Calculated properties

titanium(IV) carbide (TiC) (P6_3/mmc) by SCAN -> theoretical VBM–CBM gap 0.00 eV
Pb3S2Se (I4/mmm), -1% (001) biaxial strain by DFT-PBEsol -> lattice parameter along the a axis 4.183 angstrom, lattice constant c 17.94 angstrom, crystallographic density D_x 8.091 g/cm3, mean distance to the closest neighbouring atom 2.943 angstrom, minimum first-shell coordination distance d_min of Se 2.958 angstrom, longest center-to-vertex distance in the Se coordination polyhedron 3.047 angstrom